r2SCAN+rVV10 gives Sr2MnO4 (I4/mmm) (at 6 GPa) a largest spin moment on one atom of 2.720 μB. Measurements on Sr2MnO4 (K2NiF4 type, I4/mmm) at ambient pressure find an ordered moment of 2.42 μB (for Mn, along c, neutron diffraction).